At the TASK on r2SCAN geometries level, GaAs (F-43m) with P on 1.56% of the As sites (3.4×10²⁰ cm⁻³) (periodic array of neutral dopants, at the undoped r2SCAN lattice, no spin-orbit coupling) (remark: the same calculation in HSE06 missed its lab check) shows a calculated change in the band gap on doping (between the host-like band edges) of 0.007 eV. According to TASK on r2SCAN geometries, heavily Be-doped Si₃Ge (P-4m2) with 2.08% substitution on the Si sublattice (7.5×10²⁰ cm⁻³) (ordered alloy, periodic array of neutral dopants, site beside 2 Si and 2 Ge, at the undoped r2SCAN lattice, site symmetry mm2, no spin-orbit coupling) (remark: the same calculation in HSE06 missed its lab check; another form is close in energy, and other methods may prefer it) has a calculated change in the band gap on doping (between the host-like band edges) of -0.096 eV. According to LAK on r2SCAN geometries, ZnSe (F-43m) with As on 6.25% of the Se sites (1.4×10²¹ cm⁻³) (periodic array of neutral dopants, at the undoped r2SCAN lattice, no spin-orbit coupling) (remark: the same calculation in HSE06 missed its lab check) has a calculated change in the band gap on doping (between the host-like band edges) of -0.162 eV. According to TASK on r2SCAN geometries, heavily Si-doped diamond (Fd-3m, doping concentration 1.4 × 10²¹ cm⁻³, 0.781% of C lattice sites) (periodic array of neutral dopants, at the undoped r2SCAN lattice, no spin-orbit coupling) (remark: the same calculation in HSE06 missed its lab check) has a calculated change in the band gap on doping (between the host-like band edges) of -0.085 eV. According to r2SCAN on r2SCAN+rVV10 geometries, 2H-MoSe₂ (space group P63/mmc) with Sb replacing 2.08% of the Se atoms (6.7×10²⁰ cm⁻³) (bulk layered crystal, periodic array of neutral dopants, at the undoped r2SCAN+rVV10 lattice, no spin-orbit coupling) (remark: the same calculation in HSE06 missed its lab check) has a calculated change in the band gap on doping (between the host-like band edges) of -0.045 eV. According to LAK on r2SCAN geometries, Zn2SnO4 (P4122) with Hf on 6.25% of the Sn sites (7.7×10²⁰ cm⁻³) (periodic array of neutral dopants, at the undoped r2SCAN lattice, no spin-orbit coupling) (remark: the same calculation in HSE06 missed its lab check) has a calculated change in the band gap on doping (between the host-like band edges) of 0.076 eV. At the r2SCAN on r2SCAN+rVV10 geometries level, 2H-WS2 (P63/mmc) with Zr on 4.17% of the W sites (7.7×10²⁰ cm⁻³) (bulk layered crystal, periodic array of neutral dopants, at the undoped r2SCAN+rVV10 lattice, no spin-orbit coupling) (remark: not checked against measurements; its carriers just fill a band of the ordered array, and might be free in a random alloy) shows a calculated change in the band gap on doping (between the host-like band edges) of -0.089 eV. At the LAK on r2SCAN geometries level, C-doped BP (F-43m, 3.12% of P sites substituted, 1.3×10²¹ cm⁻³) (periodic array of neutral dopants, at the undoped r2SCAN lattice, no spin-orbit coupling) (remark: the same calculation in HSE06 missed its lab check) shows a calculated change in the band gap on doping (between the host-like band edges) of -0.010 eV. According to LAK on r2SCAN+rVV10 geometries, 2H-MoSe2 (P63/mmc) with O on 6.25% of the Se sites (2.0×10²¹ cm⁻³) (bulk layered crystal, periodic array of neutral dopants, at the undoped r2SCAN+rVV10 lattice, no spin-orbit coupling) (remark: the same calculation in HSE06 missed its lab check; other states lie between the host-like edges) has a calculated change in the band gap on doping (between the host-like band edges) of -0.062 eV. According to LAK on r2SCAN geometries, the F-43m AlSb host with oxygen incorporated at 3.12% of the antimony lattice positions (5.4×10²⁰ cm⁻³) (periodic array of neutral dopants, at the undoped r2SCAN+rVV10 lattice, site symmetry 3m, no spin-orbit coupling) (remark: not checked against measurements; other states lie between the host-like edges) has a calculated change in the band gap on doping (between the host-like band edges) of 0.065 eV. According to LAK on r2SCAN geometries, In2O3 (Ia-3) with I on 1.04% of the O sites (4.8×10²⁰ cm⁻³) (periodic array of neutral dopants, at the undoped r2SCAN lattice, no spin-orbit coupling) (remark: the same calculation in HSE06 missed its lab check) has a calculated change in the band gap on doping (between the host-like band edges) of 0.035 eV. According to TASK on r2SCAN geometries, Zn₂SnO₄ (P₄₁₂₂) with 3.12% of the O sites occupied by Cl (1.5×10²¹ cm⁻³) (periodic array of neutral dopants, site beside 3 Zn and 1 Sn, at the undoped r2SCAN lattice, site symmetry 1, no spin-orbit coupling) (remark: the same calculation in HSE06 missed its lab check) has a calculated change in the band gap on doping (between the host-like band edges) of -0.007 eV.